compound & space group & functional & bulk modulus [GPa] \\
\hline
Ra2CaMoO6 & Fm-3m & DFT (r2SCAN) & 119 \\
Cu3WO6 & Pa-3 & r²SCAN+U & 131 \\
MoMn4C2 & Cmcm & DFT (r2SCAN) & 115 \\
LiZn3PN4 & P-43m & DFT (r2SCAN) & 187 \\